BaSn₂ in P3̄m1
functional: DFT (r2SCAN)
Ba root mean square displacement (1D RMSD) at 298 K: 0.123 Å
Sn root mean square displacement (1D RMSD) at 298 K: 0.111 Å

Mg₈Pt₄B in Fd3̄m
functional: DFT (r2SCAN)
Mg root mean square displacement (1D RMSD) at 298 K: 0.103 Å
Pt root mean square displacement (1D RMSD) at 298 K: 0.087 Å
B root mean square displacement (1D RMSD) at 298 K: 0.101 Å

dolomite CaMg(CO₃)₂
functional: DFT (r2SCAN)
Ca root mean square displacement (1D RMSD) at 298 K: 0.089 Å
Mg root mean square displacement (1D RMSD) at 298 K: 0.081 Å
C root mean square displacement (1D RMSD) at 298 K: 0.079 Å
O root mean square displacement (1D RMSD) at 298 K: 0.097 Å

Sr₆CaSn(BO₃)₆ in R3̄
functional: DFT (r2SCAN)
Sr root mean square displacement (1D RMSD) at 298 K: 0.089 Å
Ca root mean square displacement (1D RMSD) at 298 K: 0.082 Å
Sn root mean square displacement (1D RMSD) at 298 K: 0.065 Å
B root mean square displacement (1D RMSD) at 298 K: 0.079 Å
O root mean square displacement (1D RMSD) at 298 K: 0.095 Å

NaY(PO4)F in C2/m
functional: DFT (r2SCAN)
Na root mean square displacement (1D RMSD) at 298 K: 0.149 Å
Y root mean square displacement (1D RMSD) at 298 K: 0.066 Å
P root mean square displacement (1D RMSD) at 298 K: 0.065 Å
O root mean square displacement (1D RMSD) at 298 K: 0.098 Å
F root mean square displacement (1D RMSD) at 298 K: 0.103 Å

K₃Ca₂UTe₆ in C2/m
functional: r2SCAN+rVV10
K root mean square displacement (1D RMSD) at 298 K: 0.147 Å
Ca root mean square displacement (1D RMSD) at 298 K: 0.122 Å
U root mean square displacement (1D RMSD) at 298 K: 0.098 Å
Te root mean square displacement (1D RMSD) at 298 K: 0.117 Å

KSnAsS₅ in Pbam
functional: r2SCAN+rVV10
K root mean square displacement (1D RMSD) at 298 K: 0.211 Å
Sn root mean square displacement (1D RMSD) at 298 K: 0.130 Å
As root mean square displacement (1D RMSD) at 298 K: 0.140 Å
S root mean square displacement (1D RMSD) at 298 K: 0.151 Å

Co₄Ga₃Al in P4/mmm
functional: DFT (r2SCAN)
Co root mean square displacement (1D RMSD) at 298 K: 0.065 Å
Ga root mean square displacement (1D RMSD) at 298 K: 0.064 Å
Al root mean square displacement (1D RMSD) at 298 K: 0.064 Å

Ru₄Al₃B₂ in P4/mmm
functional: DFT (r2SCAN)
Ru root mean square displacement (1D RMSD) at 298 K: 0.054 Å
Al root mean square displacement (1D RMSD) at 298 K: 0.067 Å
B root mean square displacement (1D RMSD) at 298 K: 0.070 Å

BiIn₂TaO₈ in Cmmm
functional: DFT (r2SCAN)
Bi root mean square displacement (1D RMSD) at 298 K: 0.067 Å
In root mean square displacement (1D RMSD) at 298 K: 0.066 Å
Ta root mean square displacement (1D RMSD) at 298 K: 0.073 Å
O root mean square displacement (1D RMSD) at 298 K: 0.084 Å

RbCuC2 in P4/mmm
functional: DFT (r2SCAN)
Rb root mean square displacement (1D RMSD) at 298 K: 0.203 Å
Cu root mean square displacement (1D RMSD) at 298 K: 0.156 Å
C root mean square displacement (1D RMSD) at 298 K: 0.149 Å

TiMnRhGe in F4̄3m
functional: DFT (r2SCAN)
Ti root mean square displacement (1D RMSD) at 298 K: 0.059 Å
Mn root mean square displacement (1D RMSD) at 298 K: 0.058 Å
Rh root mean square displacement (1D RMSD) at 298 K: 0.057 Å
Ge root mean square displacement (1D RMSD) at 298 K: 0.062 Å

SrFe₂OS₂ in Pmmn
functional: DFT (r2SCAN)
Sr root mean square displacement (1D RMSD) at 298 K: 0.100 Å
Fe root mean square displacement (1D RMSD) at 298 K: 0.098 Å
O root mean square displacement (1D RMSD) at 298 K: 0.100 Å
S root mean square displacement (1D RMSD) at 298 K: 0.095 Å

B-Nb2O5 in C2/c
functional: DFT (r2SCAN)
Nb root mean square displacement (1D RMSD) at 298 K: 0.063 Å
O root mean square displacement (1D RMSD) at 298 K: 0.082 Å

SrCa₂O₃ in P3̄m1
functional: DFT (r2SCAN)
Sr root mean square displacement (1D RMSD) at 298 K: 0.071 Å
Ca root mean square displacement (1D RMSD) at 298 K: 0.074 Å
O root mean square displacement (1D RMSD) at 298 K: 0.080 Å

Ag2MnSiSe4 in Pmn21
functional: r2SCAN+rVV10
Ag root mean square displacement (1D RMSD) at 298 K: 0.203 Å
Mn root mean square displacement (1D RMSD) at 298 K: 0.154 Å
Si root mean square displacement (1D RMSD) at 298 K: 0.118 Å
Se root mean square displacement (1D RMSD) at 298 K: 0.143 Å